## a-In–Ga–Zn–O with cation ratio In:Ga:Zn = 1:3:2, O atom (neighbours Ga at 1.86 Å (which has 4 O), Ga at 2.14 Å (5 O), In at 2.25 Å (4 O), In at 2.52 Å (4 O); 2.91 Å from the defect) at an O vacancy (charge +1; the missing O was bonded to 2 In, 1 Ga and 1 Zn; nearest metals In at 2.0 Å, In at 2.0 Å, Ga at 2.2 Å, Zn at 2.5 Å and Zn at 3.6 Å)
LAK on r2SCAN geometries results
remark: not checked against measurements; a learned potential made the glass; this form is never the stable one in HSE06
¹⁷O a_iso: -153 MHz
smallest-magnitude principal value of the ¹⁷O hyperfine tensor: -141 MHz
¹⁷O hyperfine coupling Ayy (intermediate-magnitude principal value): -142 MHz
largest-magnitude principal value of the ¹⁷O hyperfine tensor: -177 MHz

## a free-standing (011) film of 8 cation layers cut from polar orthorhombic (Pca21) HfO2, polar axis c, 1×2 cell, with 1 × (O²⁻ added on the positive face and O²⁻ taken off on the negative face) per 74 Å² cell
r2SCAN+rVV10 results
remark: not checked against measurements
film-center polar displacement along the bulk polar direction divided by the bulk polar displacement: 112 %
in-plane polar displacement of cations relative to anions at the film centre (magnitude): 0.233 Å
cation off-centering with respect to the anion sublattice in the middle of the film, toward the positive face: 0.222 Å

## Ru(Me-amd)(CO)2 adsorbed on Ru/Si-terminated CsCl-type RuSi(110), Me-amd: N,N'-dimethylacetamidinate
rev-vdW-DF2 results
d(Ru_ads–Si_surf), shortest: 2.31 Å
shortest adsorbate-surface Ru-Ru bond length: 2.81 Å
d(N_ads–Ru_surf), shortest: 2.15 Å
d(C_ads–Ru_surf), shortest: 2.12 Å
largest C-N bond length inside the adsorbate: 1.49 Å
d_C–C of the adsorbed species: 1.51 Å

## α-Al2O3(0001), hydroxylated, 15.3 bridging OH groups/nm², reaction O-H* + O-SiH2(NHtBu)* → (O)2SiH2* + tBuNH2 (later ligand exchange; following O-H* + SiH2(NHtBu)2 → O-SiH2(NHtBu)* + tBuNH2; the grafted Si is bonded to one O of the surface), periodic surface cell, 1.37 nm²
transition-state theory on HSE06-D3(BJ)//r2SCAN+rVV10 results
remark: r2SCAN+rVV10 missed its lab check on barriers; a higher saddle may lie on the way
log10(k/s⁻¹) at 100 °C: 2.2
log10(k/s⁻¹) at 200 °C: 4.3
log10(k/s⁻¹) at 300 °C: 5.7
log10(k/s⁻¹) at 400 °C: 6.6

## amorphous form of InGaZnO4, In atom (bonded to 5 O; 3.38 Å from the defect) at an O vacancy holding one H (charge -1; as H on metal; the missing O was bonded to 2 In and 1 Ga; nearest metals Ga at 2.1 Å, Ga at 2.3 Å, In at 2.6 Å, In at 2.8 Å and In at 3.5 Å)
HSE06 on r2SCAN geometries results
remark: such values missed their lab check, which had only other elements; a learned potential made the glass; it may ionize in a larger cell; metals trap two of the electrons, and in HSE06 such forms are almost never as stable as charge +1
¹¹⁵In NMR quadrupolar coupling parameter C_Q: -251 MHz

## SiClF* dissociation into SiCl* and F* on the Si-terminated C49-TiSi2(021) surface (a < c < b)
harmonic transition-state theory on optB88-vdW//rev-vdW-DF2 results
remark: the same calculation in rev-vdW-DF2 missed its lab check on barriers
log₁₀ of the forward rate constant kf (s⁻¹) at 200 °C: 3.8
log₁₀ of the forward rate constant kf (s⁻¹) at 300 °C: 5.4
log₁₀ of the forward rate constant kf (s⁻¹) at 400 °C: 6.5
base-10 logarithm of the per-site reverse rate constant in s⁻¹ at 300 °C and unit coverages: 4.3

## amorphous SiO2 with a surface Si-CH3 density of 4.1 nm⁻², F atom (bonded to C of the surface) of reacted F2 (split into F (on Si) and CH3F (with CH3 from the slab, with no bond to the surface)), at a coverage of 0.69/nm²
HSE06 ΔSCF on r2SCAN+rVV10 geometries results
remark: not checked against measurements; one small patch, and a learned potential made the glass; other products may be lower
F 1s binding energy minus that of F bonded to F in gaseous F2: -5.76 eV

## rearrangement of surface-bound C6 from its cyclic to its open-chain isomer on the Mo (321) facet, chain-C6: a chain of bare carbon atoms, ring-C6: a ring of bare carbon atoms
RPBE//rev-vdW-DF2 results
transition-state energy relative to the adsorbed reactant: 0.44 eV

## β-trisilicon tetranitride in P6_3/m, #176, Ti_Si–H_i center, charge -2, spin 1/2, about Cs symmetry, nucleus: N with 2 Si at 1.62 to 1.67 Å and 1 Ti at 1.98 Å, 1.98 Å from the atom with the most spin, mean of 2 alike
HSE results
¹⁴N principal hyperfine coupling constant (smallest in magnitude): -0.17 MHz
nitrogen-14 hyperfine interaction tensor eigenvalue with the middle absolute value: -3.90 MHz
¹⁴N HFC tensor principal value of greatest magnitude: -4.37 MHz
core polarisation term of the ¹⁴N isotropic HFCC: -0.62 MHz

## hydrogenated amorphous silicon carbide (SiC:H) with 42% H (modelled as Si40C44H60), reaction Si-CH3 + HCl → Si-Cl + CH4 of one molecule with one Si-CH3 bond, mean over 3 typical bonds
PBE0-D3(BJ) on r2SCAN+rVV10 geometries results
remark: barely checked against measurements; the glass is a bond-switching model; probably about 0.2 eV too low, to judge by coupled cluster on molecules; at some sites a higher saddle may lie on the way
transition-state energy relative to the gas-phase molecule and pristine glass: 1.33 eV
barrier to reaction from the molecule's energetically most favourable state beside the bond: 1.24 eV

## C in Fd-3m, Y on C's site
DD-RSH-CAM results
remark: this method missed its lab check
lowest stable net charge: -1 e

## amorphous TiO2 surface bearing 4.1 OH groups per nm², reaction O-H* + HfCp(OMe)3 → O-Hf(OMe)3* + CpH (HfCp(OMe)3 = (cyclopentadienyl)trimethoxohafnium), in-plane cell area 1.46 nm², pressure of the gas 10 Pa
transition-state theory on ωB97M-V//r2SCAN+rVV10 results
remark: r2SCAN+rVV10 missed its lab check on sticking probabilities; a higher saddle may lie on the way; one patch of a glass that a learned potential made; with estimated vibrations
log10(k/s⁻¹) from the adsorbed state at 250 °C: 1.2

## clean TiN(100) surface, C atom (in C5H9O2; bonded to 4 C) of reacted tBuCOOH (split into C5H9O2 (on Ti) and H (on Ti)), at a coverage of 0.86/nm²
r2SCAN ΔSCF on r2SCAN+rVV10 geometries results
remark: its lab check passed, but had no case like this; other products may be lower; the hole is probably overscreened in this small cell; a charge-transfer final state, so the main line may lie higher
C 1s BE (vs. EF, one-point calibration to experiment): 286.24 eV

## antimony interstitial in methylated silica glass (SiCOH) with two methyls per three silicon atoms, charge -1, Fermi level at the gap centre, ⟨lowest-energy site⟩ averaged over the simulation cells
HSE06 on r2SCAN geometries results
remark: not checked against measurements; the glass is a bond-switching model
dissolution energy with respect to a free Sb atom: 1.59 eV

## S_Al substitutional defect at the coincidence-site interface of NiAl(110) and Ta-terminated WC-structured TaN(0001), 1 solute per 1.51 nm², 13:20 surface unit cell match, twist angle 16.1°, TaN strain 1.5% and -0.6%
r²SCAN results
remark: not checked against measurements; an idealized interface, with no sites tried inside the TaN; the host has moments that may be an artifact; the conductor would break within itself first
solute energy on the TaN fracture surface minus that on a substitutional site in bulk NiAl: -4.22 eV

## MnP-type NiSi(010) + 1 adsorbed Ru atom per cell, cell cross-section parallel to the surface: 114 Å²
r²SCAN results
average Ni–Ru bond length between deposited atoms and the substrate: 2.66 Å
average Si–Ru bond length between deposited atoms and the substrate: 2.35 Å

## the first transition state in the aqueous cleavage of the Si-O bond of SiF3-OSi(OH)3 (a cluster model of SiO2) by water (helped by H2PO4⁻), 3 further explicit waters, etchant at 1 mol/L, associative path; at this point: Si-O forms
B3LYP-D4/C-PCM results
remark: the vibrations don't confirm a saddle
Si–O(leaving group) distance: 1.590 Å
Si···O distance for the bond being formed: 2.353 Å
attack angle relative to the bond to the leaving group: 84 deg

## electron-impact ion-pair formation from gas-phase SeOCl giving SeCl⁺ and O⁻
r2SCAN-D4//ωB97X-D3(BJ) results
remark: not checked against measurements
thermochemical threshold Eth(0 K): 11.96 eV

## a-In–Ga–Zn–O with cation ratio In:Ga:Zn = 1:3:6, Zn atom (bonded to 4 O; 2.86 Å from the defect) at an O vacancy holding one H (charge -1; as H on metal; the missing O was bonded to 2 Ga and 1 Zn; nearest metals Ga at 1.8 Å, Zn at 2.0 Å, Ga at 2.4 Å, Zn at 2.5 Å and Zn at 3.1 Å)
r²SCAN results
remark: not checked against measurements; a learned potential made the glass; it may ionize in a larger cell; metals trap two of the electrons, and in HSE06 such forms are almost never as stable as charge +1; without the cell's charged background, about 0.2 eV higher per unit of positive charge; with the core hole its sign may differ
initial-state ΔBE(Zn 1s) vs. the Zn mean in the defect-free film: 0.10 eV
initial-state zinc 1s core-electron binding energy minus that of the same atom without the defect: 0.06 eV

## elemental silicon (Si) in Fd-3m, #227, under [111] uniaxial tensile stress
RPBE results
remark: not checked against measurements
engineering tensile strain at peak stress: 17.5 %

## m-zirconium oxide, point defect La_Zr, charge +2, spin 3/2, about C1 symmetry, nucleus: O with 3 Zr at 2.16 to 2.30 Å and 1 O at 2.39 Å, with the most spin
HSE results
remark: a lower, rearranged state exists
isotropic hyperfine interaction with the oxygen-17 nucleus: -14.7 MHz
anisotropic part b of the ¹⁷O hyperfine interaction (A∥ = a_iso + 2b): -40.6 MHz
nuclear quadrupole coupling constant of ¹⁷O: -14.4 MHz
EFG asymmetry parameter η: 0.17
Voronoi atomic spin population ρ: 0.824 electrons
Ns↑ − Ns↓ in the atom's PAW sphere: 0.012 electrons

## reaction Ni(iPr-amd)* → Ni(CH3CH(CH3)NC(CH2)NCH(CH3)CH3)* + H* on Si-terminated NiSi2(111), iPr-amd: N,N'-diisopropylacetamidinate
r2SCAN+rVV10//rev-vdW-DF2 results
remark: this method puts whole depositions too far uphill
reaction energy with each species adsorbed separately: 0.73 eV

## coincidence interface of B20 CoSi(001) with O-terminated α-quartz SiO2(0001), commensurate 8:7 interface supercell, rotated 0°, SiO2 strained 2.9%/1.8%
r2SCAN+rVV10 results
remark: the same calculation in r2SCAN missed its lab check; an idealized interface; a lower structure may exist; the partner has distorted; the bare oxygen-rich face may have a lower form; the interface was relaxed in a higher electronic state; its electronic or magnetic state is unsure
adhesion work: 4.63 J/m²
separation energy of the interface, with interfacial atoms staying on their original sides: 5.19 J/m²

## otherwise H-covered Ge(001)-2×1, reaction GeH4(g) → GeH3* + H* (dissociative adsorption; GeH3 goes to the Ge atom and H to the Sn atom) at the two atoms of one dimer (bare Ge and bare Sn), 2.56 nm² cell
r2SCAN+rVV10 results
remark: this method missed its lab check on barriers; other bonds change too; the product isn't quite the equation's
ΔE‡_rev: 0.70 eV